Calculated properties

Task: estimate the r2SCAN-D4//ωB97X-D3(BJ) result for gaseous Ir(dmae)2 (name: bis(2-dimethylaminoethoxo)iridium) (remark: not checked against measurements; more diffuse functions might bind the anion more; the ion is at best metastable).
Answer: adiabatic electron affinity EA_ad -0.13 eV and VDE of the anion 0.12 eV

Q: What does ωB97M-V//ωB97X-D3(BJ) give for gaseous WCl4(PMe3) (name: tetrachloro(trimethylphosphine)tungsten) (remark: not checked against measurements)?
A: The adiabatic electron affinity EA_ad is 2.17 eV.

Q: What does PBE0-D3(BJ)//ωB97X-D3(BJ) give for gaseous SiMe(CF3) (name: methyl(trifluoromethyl)silicon) (remark: this method's mean absolute error is over its lab check's limit)?
A: The adiabatic electron affinity EA_ad is 1.47 eV.

Q: What does ωB97M-V//ωB97X-D3(BJ) give for gaseous AsH(OEt) (name: ethoxohydridoarsenic) (remark: not checked against measurements)?
A: The adiabatic electron affinity EA_ad is 1.04 eV.